{"compound": "tantalum(III) nitride", "space_group": "P-6m2", "system": "cleavage through a sheet of Ru on Ta sites in the (10-10) plane, WC-type lattice, Ru density 2.95 nm⁻² or 1 in 4 primitive plane cells, charge-neutral cell, cut between atomic layers 1.70 Å apart, exposing N on one side and Ta on the other", "method": "RPBE on rescaled r²SCAN geometries", "remark": "not checked against measurements; may be of another magnetic state; the clean faces are a reconstruction, which may need heat to form", "segregation energy per Ru atom from the bulk to the relaxed fracture surface (negative for an embrittler) [eV]": -0.54, "relative change in relaxed cleavage energy compared with the pristine crystal [%]": -8.7, "relaxed W_sep (total for the two surfaces) [J/m^2]": 2.66}